Q: What does HSE give for orthorhombic gadolinium indate?
A: The theoretical E_g (direct) is 4.23 eV.

Q: What does r²SCAN give for rock-salt strontia?
A: The optical dielectric constant calculated with r2SCAN is 3.52.
Experiment gives SrO (Fm-3m) an electronic permittivity of 3.45 (rock-salt).